Computed values

formula & space group & system & theory & result \\
\hline
zincite (ZnO) & - & H–H complex (Hᵢ–Hᵢ), charge 0, atom: Zn with 4 O at 1.94 to 2.02 Å, 2.0 Å from the defect & r2SCAN meta-GGA & QTAIM atomic charge of Zn in the ground state 1.28 e; change in Zn Bader charge relative to the perfect crystal 0.01 e \\
InGaZnO4 & P2/m & Mg on Zn's site next to Si on Ga's site, Ga and Zn ordered in rows, charge +1 & r2SCAN meta-GGA & Bader charge on a single Zn atom at 2.8 Å from the defect centre 1.34 e; Bader charge on a single Ga atom at 2.8 Å from the defect centre 1.93 e; Bader charge on a single O atom at 3.0 Å from the defect centre -1.29 e; Bader charge on a single O atom at 3.1 Å from the defect centre -1.49 e; Bader charge on a single O atom at 3.5 Å from the defect centre -1.37 e; O Bader charge averaged over 2 atoms located 3.6 Å from the center of the defect -1.29 e \\